First-principles data

Q: What does DFT (PBEsol) give for As2CaY2 (space group P4/mbm)?
A: The DOS near EF (about ±0.2 eV) is 0.291 states/eV per atom, the Hill-averaged shear modulus GH is 49.16 GPa, the Young's modulus (Voigt–Reuss–Hill average) is 119.9 GPa, the elastic constant C11 is 132.6 GPa, the elastic constant C12 is 36.31 GPa and the elastic constant C13 is 39.26 GPa.

Task: estimate the BEEF-vdW result for the (11-20) BaGa4Ir2Pd surface (space group R-3m) (10.6 Å thick) (remark: doubtful).
Answer: DOS near EF (about ±0.2 eV) 0.506 states/eV per atom

Task: estimate the hybrid DFT (HSE06) result for the (11-20) AuIn2SbSn2 surface (space group R-3m) (10.8 Å thick) (remark: doubtful).
Answer: DOS near EF (about ±0.2 eV) 0.444 states/eV per atom

Q: What does DFT (PBEsol) give for AgAl5Co2Cu2 (space group Cm)?
A: The DOS near EF (about ±0.2 eV) is 0.398 states/eV per atom, the Hill-averaged shear modulus GH is 67.52 GPa, the Young's modulus (Voigt–Reuss–Hill average) is 174.0 GPa, the Poisson's ratio (Voigt–Reuss–Hill average) is 0.288, the polycrystalline longitudinal sound velocity is 6.185 km s⁻¹ and the vt (polycrystal) is 3.373 km s⁻¹.

Task: estimate the hybrid DFT (HSE06) result for the (101) AgCa5 surface (space group P4/mmm) (11.0 Å thick).
Answer: DOS near EF (about ±0.2 eV) 0.959 states/eV per atom

Q: What does DFT (PBEsol) give for the (110) CoRhSnZn surface (space group F-43m) (4.3 Å thick)?
A: The DOS near EF (about ±0.2 eV) is 1.163 states/eV per atom, the spin polarization near EF is -60.07 % and the largest single-site spin moment (m_max) is 0.998 μ_B.

Q: What does DFT (PBEsol) give for Br4Cl2NiRb2 (space group I4/mmm)?
A: The DOS near EF (about ±0.2 eV) is 0.208 states/eV per atom, the Hill-averaged shear modulus GH is 6.89 GPa, the Young's modulus (Voigt–Reuss–Hill average) is 17.79 GPa, the elastic constant C11 is 25.91 GPa, the elastic constant C12 is 4.99 GPa and the elastic constant C13 is 10.78 GPa.

Task: estimate the hybrid DFT (HSE06) result for a film with its surfaces parallel to the (101) planes of CCo4Ga2Mn2 (about 8 Å thick, orientation given in the ordered crystal's axes, with nickel in place of the outermost cobalt).
Answer: DOS near EF (about ±0.2 eV) 0.161 states/eV per atom, spin polarization near EF 95.13 % and largest single-site spin moment (m_max) 3.620 μ_B

Task: estimate the DFT (PBEsol) result for the (100) Rh5TiZn2 surface (space group I4/mmm) (5.9 Å thick).
Answer: DOS near EF (about ±0.2 eV) 1.064 states/eV per atom

Task: estimate the DFT (PBEsol) result for the (11-20) NSc2Y surface (space group R-3m) (6.5 Å thick).
Answer: DOS near EF (about ±0.2 eV) 1.211 states/eV per atom

Task: estimate the hybrid DFT (HSE06) result for the (100) surface of SnTe5 (space group P2/m) (16.4 Å film).
Answer: DOS near EF (about ±0.2 eV) 0.566 states/eV per atom

Task: estimate the v2-sregTM result for InSnZr (space group Cmcm).
Answer: DOS near EF (about ±0.2 eV) 0.510 states/eV per atom